HSE12 predicts that a sheet of InGeTe3 in P-31m (4 layers) has an IP of 5.77 eV.
GGA-PBEsol predicts that the (11-20) surface of TaNiCu in P-6m2 (6.2 Å film) has a surface energy of 2.73 J/m2.
PBEsol+SOC predicts that the (001) facet of tetragonal AlGa2 in P4/mmm (film thickness 18.4 Å) has a work function φ of 4.29 eV.
HISS gives the neutral H interstitial in tetragonal Rh2Mg2Sr in I4/mmm (25-site supercell) a mean density of states in a window of roughly ±0.4 eV centred on E_F of 0.254 states/eV per atom.